DFT results

According to transition-state theory on ωB97M-V//r2SCAN+rVV10, tetrakis(dimethylamido)hafnium adsorbed on a full inhibitor layer of tris(dimethylamino)(methyl)silane (bound by SiMe(NMe2)3 + H* → SiC5H15N2* + C2H7N; 1.4 per nm²) on amorphous SiO2 with 4.1 OH per nm² (1.45 nm² cell, gas at 10 Pa) (remark: not checked against measurements; one patch of a glass that a learned potential made; the slab has a lower form; with estimated vibrations) has a log10 of the equilibrium fractional coverage of the molecular (non-dissociated) precursor state at 250 °C, ignoring its reactions of -6.0.